Formula, Space group, Case, Functional, Remark, Result
product complex of the gas-phase abstraction Co(tmeda)Cl2 + OH → Co(CH3N(CH3)CH2CHN(CH3)CH3)Cl2 + H2O, -, triplet; tmeda: tetramethylethylenediamine, r²SCAN-D4//ωB97X-D3(BJ), not checked against measurements; spin-contaminated, enthalpy change from the free reactants at 298 K -175.2 kJ/mol
bare bixbyite In2O3(111), -, "ligand transfer O* + TaF5 → O-TaF4* + F*, which hands F to a top In atom (originally bonded to 5 O), 1.78 nm² cell", ωB97M-V//r²SCAN+rVV10, not checked against measurements; the ligand ends on another atom, reaction energy relative to the separated reactants -2.34 eV
reaction Ir(EtCp)(cod)* → Ir(cyclo[CCH2CH2CHCHCH2CH2CH])(EtCp)* + H* on Ir(211) precovered with 7.7 O per nm², -, "1.82 nm² cell, cod: 1,5-cyclooctadiene", optB88-vdW//rev-vdW-DF2, "the same calculation in rev-vdW-DF2 missed its lab check on clean surfaces' barriers; the barrier may be too high, as the path starts above the reactants' lowest state", barrier height from the adsorbed reactant to the transition state 2.25 eV
"hydroxylated α-cristobalite SiO2(101) (single silanols, 4.9 OH/nm²)", -, "reaction O-Zr(C5H5)(NMe2)2* + H2O2 → O-Zr(C5H5)(NMe2)(OOH)* + HNMe2 (co-reactant's ligand exchange; following O-H* + ZrCp(NMe2)3 → O-Zr(C5H5)(NMe2)2* + HNMe2; the grafted Zr is bonded to one O of the surface), 1.63 nm² cell", r²SCAN+rVV10, -, E_HOMO − E_vac of the slab before the reaction step -5.35 eV; E_LUMO of the slab vs. vacuum (before the step) -1.30 eV; change in the slab's outward dipole per supercell on going from the initial surface to the saddle point 0.01 e Å; Hirshfeld partial charge of the reacting Zr at the TS 0.99 e
Ge3≡Ge• dangling bond near the HfO2/Ge(001) interface, -, "0.7 Å into the Ge from interface 2, the lower (001) face of Ge against HfO2, total charge 0, reaction: Ge-H + HF → Ge-F + H2", r²SCAN, "one path at one site in one model; an end point may not be fully relaxed; more than one step, with one saddle converged; HSE06 and r2SCAN have different tops; not checked against measurements", TS energy vs. isolated neutral passivated site + HF(g) 0.59 eV
amorphous InGaZnO4 of low density (5.53 g/cm³), -, "O atom (neighbours Ga at 1.80 Å (which has 4 O), In at 2.13 Å (5 O), In at 2.20 Å (5 O); 2.74 Å from the defect) at an O vacancy (charge 0; the missing O was bonded to 2 In and 2 Ga; nearest metals Ga at 1.8 Å, In at 1.9 Å, Ga at 2.4 Å, In at 2.6 Å and Ga at 3.4 Å)", r²SCAN, not checked against measurements; a learned potential made the glass; with the core hole its sign may differ, initial-state chemical shift of the O 1s binding energy from its mean in the defect-free film 0.42 eV; initial-state O 1s core-level shift (CLS) from the same atom's binding energy in the pristine structure 0.49 eV
a-InGaZnO (In:Ga:Zn = 3:1:1), -, "O atom (neighbours Ga at 1.81 Å (which has 4 O), Zn at 1.99 Å (4 O), In at 2.17 Å (5 O); 2.47 Å from the defect) at an O vacancy (charge +2; the missing O was bonded to 2 In, 1 Ga and 1 Zn; nearest metals Zn at 2.3 Å, In at 2.5 Å, In at 2.7 Å, Ga at 2.9 Å and In at 3.1 Å)", r²SCAN with a full core hole, such values missed their lab check; a learned potential made the glass, E_onset(with defect) − E_onset(without defect) for the same atom's O K-edge absorption -0.12 eV; O K-edge NEXAFS centroid shift referenced to the same atom without the defect -0.10 eV
gas-phase oxidative addition Ir(MeCp) + GeH4 → IrH(GeH3)(MeCp), -, -, ωB97X-D3(BJ), -, Hirshfeld atomic charge q(Ir) in the product 0.07 e
SiO2 on the (001) surface of Si0.75Ge0.25 constrained in plane to the silicon lattice, -, Si atom (bonded to 3 O at 1.63 to 1.65 Å and 1 Si at 2.38 Å; 2.2 Å from the defect's centre; 0.1 Å into the amorphous SiO2 from the interface) at a Si vacancy (charge 0; 2.0 Å into the Si0.75Ge0.25 from the interface) in a stack, PBEsol ΔSCF on HSE06 geometries, atoms' shifts narrowly missed their lab check; one small model of the interface; the alloy is an ordered stand-in; atoms move off their sites; the frozen core made Si's shifts 12% too large in test molecules, "EB(Si 2p, with defect) − EB(Si 2p, same atom without defect) 0.81 eV; initial-state Si 2p binding energy shift relative to the same atom in the defect-free structure 0.35 eV; contribution of final-state screening to the silicon 2p XPS shift compared with the same atom without the defect 0.46 eV"
4H-carborundum, -, "Mg-on-Si substitution complexed with a Mg-on-Si substitution (Mg_{Si}–Mg_{Si}), on the hexagonal site of Si and the quasi-cubic site of Si, net spin 5 μB at charge +1 and 4 μB at charge 0, in a metastable form at charge 0", DD-r²SCAN, the spin is unsure; such values missed their lab check, "vertical transition energy for radiative electron capture, initial charge state +1 2.79 eV; vertical photoionisation energy for electron release from charge state 0 3.37 eV; vertical emission energy for radiative hole capture at charge state 0 0.13 eV; E_abs for hole photoemission to the valence band from q = +1 (vertical) 0.71 eV"
the reaction SiH4* → SiH3* + H* on Si-terminated NbSi2(10-12) precovered with 16.9 Nb per nm², -, 1.53 nm² cell, RPBE//rev-vdW-DF2, the surface itself rearranges; the layer rearranges into a lower form than its reference; an adsorbed state may be short-lived; counts from the reactant's rearranged layer; the layer is metastable, "reverse barrier height, Eb,rev, from products at infinite separation on the surface 0.70 eV"
GaP (gallium monophosphide), -, "Si-on-Ga substitution complexed with a P-site vacancy (Si_{Ga}–V_{P}), charge -1, spin 1/2, about C1 symmetry, nucleus: P with 4 Ga at 2.35 to 2.40 Å, 2.4 Å from the atom with the most spin, mean of 2 alike", HSE06, "a lower, rearranged state exists", spin-up minus spin-down electron count in the atom's Voronoi cell 0.042 electrons; s contribution to the site's PAW-sphere spin magnetisation 0.005 electrons; local p-channel spin population (PAW-sphere projection) 0.018 electrons; d-projected spin magnetization within the atom's PAW sphere 0.002 electrons
the reaction SiCl4* → SiCl3* + Cl* on Ni-terminated δ-Ni2Si(100) (axes b < a < c) precovered with 7.6 O per nm², -, 1.05 nm² cell, RPBE//rev-vdW-DF2, the layer has a lower arrangement that the search missed; the surface itself rearranges; counts from the reactant's rearranged layer; may include a further rebuilding of the surface; the clean surface's value is doubtful; it binds differently on the clean surface, "change in apparent activation energy relative to the clean surface, both measured from the gas phase 0.86 eV"
TaN (tantalum(III) nitride), Fm-3m, "freestanding 0.64-nm-thick (111)-oriented thin film, 5 atomic layers, both faces Ta-terminated, 300 K, current along [10-1]", r²SCAN, not checked against measurements, ballistic conductance per unit width at E − EF = -0.2 eV 4.88 G₀/nm; ballistic conductance per unit width at E − EF = -0.1 eV 5.20 G₀/nm; ballistic conductance per unit width at E − EF = +0.1 eV 7.25 G₀/nm; ballistic conductance per unit width at E − EF = +0.2 eV 7.69 G₀/nm
GaN (gallium mononitride), -, "B-on-Ga substitution complexed with an O-on-N substitution (B_{Ga}–O_{N}), charge +1, Cs symmetry", RPBE at r²SCAN's lattice, -, ⟨d(B–N)⟩ over 3 N neighbors of the defect B 1.530 angstrom; ⟨d(O–Ga)⟩ over 3 Ga neighbors of the defect O 1.945 angstrom
reaction [La(C2O4)(H2O)7]⁺ + C2O4²⁻ ⇌ [La(C2O4)2(H2O)4]⁻ + 3 H2O in aqueous solution, -, "ligand, in any protonation state: oxalate", LC-ωPBE-D3(BJ)/SMD//B3LYP-D4 with no outer waters, the same calculation in ωB97M-V/SMD missed its lab check; the method's mean absolute error on like measurements is 10.4 log units, log K for binding at 25 °C 9.8
zincblende Si0.5Ge0.5, -, "Co-on-Si substitution (Co_{Si}), an ordered alloy, charge -1, spin 1, about Cs symmetry, nucleus: Si with 4 Ge at 2.39 to 2.41 Å, 3.92 Å from the atom with the most spin, mean of 2 alike", r²SCAN on HSE06 geometries, the isotropic part lacks core polarization, ²⁹Si isotropic hyperfine coupling constant -8.67 MHz; ²⁹Si anisotropic HFCC A_aniso (A∥ = A_iso + 2A_aniso) -0.98 MHz
the reaction CHCHCHCHCHCHO* + O* → CHCHCCHCHCHO* + OH* on Rh(100), -, -, optB88-vdW//rev-vdW-DF2, the same calculation in rev-vdW-DF2 missed its lab check, activation energy relative to the separately adsorbed reactants 1.60 eV
amorphous In-Ga oxide (In:Ga = 3:1), -, "In atom (bonded to 5 O at 2.05 to 2.30 Å), defect-free, quenched sample 5", HSE06 on r²SCAN geometries, "such values missed their lab check, which had only other elements; a learned potential made the glass; the sign means little, as η is near 1", ¹¹⁵In quadrupole coupling C_Q (eQV_zz/h) -317 MHz
CH4 on the bare silver (111) surface, -, "coverage 0.87 per nm², intact", vdW-DF2, the same calculation in r2SCAN+rVV10 missed its lab check, Ead (negative values indicate attraction to the surface) -0.12 eV
S-site-doped 2H-MoS2 (P63/mmc) with an atomic ratio Sb/(S + Sb) of 2.08% (7.7×10²⁰ cm⁻³), -, "bulk layered crystal, periodic array of neutral dopants, at the undoped r2SCAN+rVV10 lattice, no spin-orbit coupling", r²SCAN on r²SCAN+rVV10 geometries, not checked against measurements, "EF depth below EV (undoped host in the RBA, same hole density p) 0.382 eV; rigid-band density of states at the Fermi level of the undoped host at the same hole concentration 3.4e+21 per eV per cm³"
the reaction CH3CCHC(CH2)O* → CH3CCHCCH2* + O* on Al/Cu-terminated θ-CuAl2(101), -, -, RPBE//rev-vdW-DF2, -, barrier height from the adsorbed reactant to the transition state 0.75 eV
bare Ti(0001), -, "ordered monolayer of the phosphonic acid C12H27O3P (R-PO(OH)2 → RPO3H* + ½ H2, R = dodecyl), 3.85 molecules per nm², 2 per cell", r²SCAN+rVV10 on rev-vdW-DF2 geometries, not checked against measurements; r2SCAN+rVV10's magnetism here may be an artefact, surface work function prior to functionalisation 4.62 eV
Y3Al5O12 garnet, -, Cd-on-Y substitution (Cd_{Y}), HSE06, not checked against measurements, ZPL (e⁻ capture at q = 0) 5.39 eV; Franck–Condon shift for electron capture at charge 0 0.86 eV; average vibrational quantum for electron capture by a centre of charge 0 67 meV; lower-bound Huang-Rhys factor for capture of an electron by the defect with charge 0 12.9; classical barrier for electron capture by multiphonon emission at a center of charge 0 5.96 eV; peak photon energy emitted if electron capture by the 0 charge state is radiative 4.53 eV
"gas-to-solid reaction forming one MoSi2(s) from Mo(C6H6)2(g) and 2 SiH3N(CH3)2(g), with 2 C6H6(g), 2 CH3NCH2(g) and 4 H2(g) as by-products", -, -, optB88-vdW//rev-vdW-DF2, "this method missed its lab check, putting depositions too far uphill", "ΔE_rxn (electronic) -0.01 eV; reaction free energy ΔG(T = 200 °C, pi = 1 bar for each gas) -3.46 eV; reaction free energy ΔG(T = 300 °C, pi = 1 bar for each gas) -4.08 eV; reaction free energy ΔG(T = 400 °C, pi = 1 bar for each gas) -4.71 eV"
"oxygen vacancy in amorphous mixed In–Ga oxide, metal ratio In:Ga = 1:2", -, mean over 9 sites with 1 In + 2 Ga around the O site, HSE06, "a learned potential made the glass; not checked against measurements; the RPA puts such levels lower in energy; some of its traps are shallow in r2SCAN, and may ionise in a larger cell", "(2+/0) level's depth below the conduction band minimum -0.21 eV; Ec − E(+2/0), both charge states taken after any downhill hop -0.32 eV; +2/0 transition level below the conduction band, with both charges kept at one site 0.04 eV"
V2N, P-31m, "C trapped at a vacancy of N, the lowest of the inequivalent N sites, C next to 6 V", r²SCAN, -, "C LVM energy (lowest of 3 modes, fixed host) 82 meV; ħω_2 of C in the frozen host (ω1 ≤ ω2 ≤ ω3) 86 meV; highest C vibrational frequency ħω in the rigid-lattice approximation 86 meV"
gas-phase dissociative electron attachment e⁻ + SeMe(NHtBu) → SeMe⁻ + NHtBu, -, -, r²SCAN-D4//ωB97X-D3(BJ), not checked against measurements, minimum energy thermochemically required for the reaction at 0 K 0.45 eV
amorphous Al2O3/amorphous InGa3Zn2O8 heterostructure, -, In atom (bonded to 7 O at 2.19 to 2.47 Å; bonded to the added O; 5.4 Å into the amorphous InGa3Zn2O8 from the other interface) at interstitial O (charge -2; 6.5 Å into the amorphous InGa3Zn2O8 from the interface) in a stack, PBEsol ΔSCF on HSE06 geometries, atoms' shifts narrowly missed their lab check; one small model of the interface; includes a wider rearrangement of the stack; atoms move off their sites, "In 3d core-electron binding energy shift (ΔCEBE), zeroed at the interior average of the amorphous InGa3Zn2O8 film without the defect -0.31 eV; ΔE_init(In 3d) relative to the mean binding energy inside defect-free a-InGa3Zn2O8 -0.33 eV; In 3d binding energy shift arising from final-state effects, relative to the average line inside the amorphous InGa3Zn2O8 in the absence of the defect 0.02 eV"
HCOOH* dissociation to CHOH* + O* on (CH3)3CN/Mo(110) with 1.7 (CH3)3CN species/nm², -, 1.75 nm² cell, optB88-vdW//rev-vdW-DF2, the same calculation in rev-vdW-DF2 missed its lab check on clean surfaces' barriers; the clean surface's cell may differ in width, "change in apparent activation energy relative to the clean surface, both measured from the gas phase -0.03 eV"
aqueous [WO(C3H2O4)(OH)(H2O)2], -, "distorted octahedral, doublet, ligand bound by 2 carboxyl O; ligand, in any protonation state: malonate", ωB97M-V/SMD//B3LYP-D4 with no outer waters, -, HOMO level -8.438 eV; LUMO energy (may be a diffuse state) 0.188 eV; implicit-solvent free energy of solvation -201.7 kJ/mol; molecular electric dipole moment 14.67 D
gaseous GeH(NH2)2, -, name: diamidohydridogermanium, binary-encounter-Bethe (BEB) theory on G0W0 levels//ωB97X-D3(BJ), not checked against measurements, Maxwellian electron-impact ionization rate coefficient at Te = 2 eV 5.4e-16 m³/s; Maxwellian electron-impact ionization rate coefficient at Te = 3 eV 3.3e-15 m³/s; Maxwellian electron-impact ionization rate coefficient at Te = 5 eV 1.7e-14 m³/s; Maxwellian electron-impact ionization rate coefficient at Te = 10 eV 7.8e-14 m³/s